bare (0001) β-Si₃N₄, Si atom (bonded to 3 Cl and Si, and to N of the surface; one of 2 alike) of intact adsorbed Si2Cl6, coverage 0.67 per nm²
functional: PBEsol ΔSCF on r2SCAN+rVV10 geometries
remark: not checked against measurements; the surface is metastable, as it has a lower form; partly dissociated, with a bond stretched by over 18%; at best metastable, as a reacted form is lower
Si 2p3/2 core-level shift with respect to Si bound to 3 Cl and another Si in gaseous Si₂Cl₆: -1.44 eV

AlN(10-10), with one F on each top Al and one H on each top N, Si atom (in ClH2Si; bonded to 2 H and Cl, and to F of the surface) of reacted SiH2Cl2 (split into ClFH2Si (with F from the slab, with no bond to the surface) and Cl (on Al)), coverage 1.08 per nm²
functional: PBEsol ΔSCF on r2SCAN+rVV10 geometries
remark: not checked against measurements; other products may be lower
ΔBE(Si 2p3/2) vs. Si bonded to 2 H and 2 Cl in SiH₂Cl₂(g): 0.09 eV

bare (111)-oriented palladium surface, Si atom (in SiH; bonded to H, and to 3 Pd of the surface) of the adsorbed product of the step SiH4 → SiH3* + H*, coverage 0.95 per nm²
functional: RPBE ΔSCF on r2SCAN+rVV10 geometries
remark: not checked against measurements; the product may have lower forms
Si 2p3/2 BE shift from Si with 4 bonded H neighbors in SiH₄ vapor (WF of the adsorbate-free surface added): -2.13 eV

bare (111)-oriented platinum surface, Si atom (in C6H18N3Si; bonded to 3 N, and to Pt of the surface) of reacted SiH(NMe2)3 (split into C6H18N3Si (on Pt) and H (on Pt)), coverage 0.94 per nm²
functional: PBEsol ΔSCF on r2SCAN+rVV10 geometries
remark: not checked against measurements; other products may be lower
core-level Si 2p3/2 binding-energy shift (relative to Si bonded to H and 3 N in gaseous SiH(NMe2)3, after adding the adsorbate-free surface's work function): 0.74 eV

bare (110)-oriented tungsten surface, Si atom (bonded to N and H, and to 3 W of the surface) of intact adsorbed SiH3(NiPr2), coverage 0.88 per nm²
functional: r2SCAN ΔSCF on r2SCAN+rVV10 geometries
remark: not checked against measurements; partly dissociated, with a bond stretched by over 18%; at best metastable, as a reacted form is lower
ΔBE(Si 2p3/2) vs. Si bonded to 3 H and N in SiH₃(NiPr₂)(g) (adsorbate-free surface work function added): -1.14 eV
initial-state part of the Si 2p3/2 shift (relative to Si bonded to 3 H and N in gaseous SiH3(NiPr2), after adding the adsorbate-free surface's work function): 1.89 eV
final-state (screening) part of the Si 2p3/2 shift (relative to Si bonded to 3 H and N in gaseous SiH3(NiPr2), after adding the adsorbate-free surface's work function): -3.03 eV

fluorinated wurtzite ZnO(10-10), with 11.9 F per nm², Si atom (bonded to N and 3 C) of intact adsorbed SiMe3(NMe2), coverage 0.75 per nm²
functional: HSE06 ΔSCF on r2SCAN+rVV10 geometries
remark: not checked against measurements; the surface is metastable, as it has a lower form; a bond of the surface opens
Si 2p3/2 BE shift relative to gas-phase TMSDMA (Si bonded to N and 3 C): 1.57 eV

hydroxylated m-ZrO₂(1̄11) at a bridging OH coverage of 4.5 nm⁻², Si atom (bonded to 4 O, and to O of the surface) of intact adsorbed Si(OEt)4, coverage 0.75 per nm²
functional: PBEsol ΔSCF on r2SCAN+rVV10 geometries
remark: not checked against measurements; a bond of the surface opens
core-level Si 2p3/2 binding-energy shift (relative to Si bonded to 4 O in gaseous Si(OEt)4): 0.05 eV

α-cristobalite SiO₂(101) slab with single (Q3) silanols at a coverage of 4.9 nm⁻², Si atom (in C4H12NO3Si; bonded to O, N and C, and to O of the surface) of the adsorbed product of the step O-SiMe2(NMe2)* + O3 → O-SiMe(NMe2)(OOOMe)* (earlier: SiMe2(NMe2)2 binds at O-H and loses NMe2 as HNMe2), coverage 0.61 per nm²
functional: HSE06 ΔSCF on r2SCAN+rVV10 geometries
remark: not checked against measurements; the product may have lower forms
Si 2p3/2 core-electron binding energy shift (ΔCEBE) relative to Si attached to 2 N and 2 C in gaseous (Me2N)2SiMe2: 1.48 eV

Si(111) with a full monolayer of Cl, one bound to each top Si atom, Si atom (in SiH3; bonded to 3 H, and to Cl of the surface) of reacted Si2H6 (split into SiH3 (on Si) and ClH3Si (with Cl from the slab, with no bond to the surface)), coverage 0.87 per nm²
functional: r2SCAN ΔSCF on r2SCAN+rVV10 geometries
remark: not checked against measurements; other products may be lower
Si 2p3/2 core-level shift with respect to Si bound to 3 H and another Si in gaseous Si₂H₆: 0.44 eV
ΔBE_initial-state(Si 2p3/2) vs. Si bonded to 3 H and Si in Si₂H₆(g): 1.24 eV
relaxation contribution to the Si 2p3/2 chemical shift, referenced to silicon bonded to 3 H and one Si in the free Si₂H₆ molecule: -0.80 eV